Simulation summary

Task: estimate the DFT-r2SCAN result for tetragonal Pd₇AuTe₂ (space group I4/mmm).
Answer: imaginary part of the interband dielectric function at 0.5 eV 89, imaginary part of the interband dielectric function at 0.75 eV 38, imaginary part of the interband dielectric function at 1 eV 32, imaginary part of the interband dielectric function at 1.25 eV 25, imaginary part of the interband dielectric function at 1.5 eV 22 and imaginary part of the interband dielectric function at 2 eV 21

Q: What does DFT-r2SCAN give for Na3Y3PdO8 (space group R-3m)?
A: The effective mass of holes in the a–b plane is 2.3 m0 and the effective hole mass along the crystallographic c axis is 12 m0.